Computed values

* R3m-phase InGaZnO<sub>4</sub> doped on the In site at Pb/(Pb + In) = 25 at.% (3.1×10²¹ Pb atoms/cm³), non-SOC calculation, crystal with distinct Ga and Zn layers, ordered array of charge-neutral dopants, undoped lattice constants from r2SCAN: TASK on r2SCAN geometries (remark: not checked against measurements; its carriers are neither clearly free nor bound) calculated majority-channel Pb s gap-level centroid, E − E<sub>VBM</sub> 1.79 eV, calculated onset of the majority-spin Pb s-derived gap state above the VBM 1.06 eV, calculated E<sub>top</sub>(Pb s, majority spin, in gap) − E<sub>VBM</sub> 2.03 eV, percent occupancy of the majority-spin Pb s level in the forbidden gap 80 %, majority-spin Pb s gap-level weight on Pb 37 %